Computed values

* tetragonal BeCdO$_2$ (space group I$\bar{4}$2d), at 4.5 GPa: TPSSh computed minimum vertical band gap 2.460 eV
* cubic Ca$_6$Se$_8$Zr (space group Fm$\bar{3}$m), -2.4% biaxial strain in the (111) plane: r2SCAN+D3(BJ)-ATM computed minimum vertical band gap 1.872 eV
* zinc-blende BeS, -1% biaxial strain in the (111) plane: WC computed minimum vertical band gap 5.379 eV
* orthorhombic O$_3$S (space group Pnma): HSE12s+SOC (remark: doubtful: it relaxed to a cell whose proportions differ from the given one's by over 8%) computed minimum vertical band gap 2.960 eV
* monoclinic Br$_6$HfK$_2$ (space group C2/m), on the lattice of Tl2HfBr6: DD-RSH-CAM+SOC computed minimum vertical band gap 5.900 eV
* 10H-ZnS (space group P63mc), +1.5% biaxial strain in the (11-20) plane: hybrid DFT (HSE06) computed minimum vertical band gap 3.212 eV; vs experiment: unstrained ZnS (sphalerite, F-43m): band gap = 3.6 eV (at Γ)
* orthorhombic Li$_3$PSe$_4$ (space group Pmn2$_1$), at 1.5 GPa: DFT-PBEsol computed minimum vertical band gap 1.894 eV
* Rb3BAs2 (space group C2/c), +3.6% shear strain between [001] and [010]: B3PW91 computed minimum vertical band gap 2.894 eV
* monoclinic LiNa$_3$O$_4$Sr$_2$ (space group Cm): DFT (LDA) computed minimum vertical band gap 2.803 eV
* rhombohedral PbSe$_3$Te$_2$Zn$_4$ (space group R3m): hybrid DFT (HSE06) computed minimum vertical band gap 0.809 eV
* pyrochlore Lu$_2$O$_7$Zr$_2$: hybrid DFT (HSE06) computed minimum vertical band gap 4.079 eV
* ScAl2N3 (space group P3m1), at 4 GPa: TASK computed minimum vertical band gap 4.117 eV